Computed values

We ran r2SCAN+rVV10 on C9H9ClN4O (#2) and found that its electron density of states mass is 4.1 m_e, its effective density of conduction states at 300 K is 2.1e+20 per cm³, its distance to the next conduction band is 0.12 eV, its hole mass is 9.1 m_e, its hole density of states mass is 13 m_e and its effective density of valence states at 300 K is 1.2e+21 per cm³. We ran r2SCAN meta-GGA on Mn3Sn2Ge (P6/mmm) and found that its mean Bader charge (Mn) is 0.24 e, its mean Bader charge (Sn) is -0.15 e and its mean Bader charge (Ge) is -0.42 e. When Na3LiPt2O6 (C2/m) is calculated with r2SCAN meta-GGA, the volume is 11 Å³/atom. We ran r2SCAN meta-GGA on Cs2Sr2NpO6 (C2/m) and found that its sizes of spin moments (with spin-orbit coupling, Np) is 0.96 μB and its net spin moment (with spin-orbit coupling) is 0.94 μB per formula unit.